crystal & symmetry & case & theory & result \\
\hline
AgPdPtZn & No. 99 & (001)-oriented surface, terminated by Pd over Zn and, on the other side, terminated by Ag over Pt & r²SCAN & mean surface energy 1.38 J/m²; mean tensile surface stress averaged over directions 1.3 N/m \\
hexagonal F$_{6}$K$_{2}$Si & - & (21-30)-oriented surface, terminated by F over F, a half-occupied layer of F, a half-occupied layer of K, a half-occupied layer of F, F, KSi and F, from the bulk band edges & HSE & ionization energy 10.03 eV \\